Computed values

Calculations on AcAl2Si2 [P-3m1] with PBEsol yield a smallest principal value of the phonon-limited resistivity tensor at 300 K of 13.42 uOhm cm, a ρ$_{max}$/ρ$_{min}$ over crystal directions of 4.59, a ρ$_{ph}$(77 K) from Ziman's resistivity formula of 2.57 uOhm cm, a temperature coefficient of the phonon-limited resistivity at 300 K of 0.38 % per K, a Drude relaxation time at 300 K of 13.5 fs and an unscreened plasma energy ħω_p calculated with the PBEsol functional of 4.47 eV.
Calculations on LiZn3SbSe2 [Imm2] with r2SCAN yield a CBM effective mass of 0.12 m0.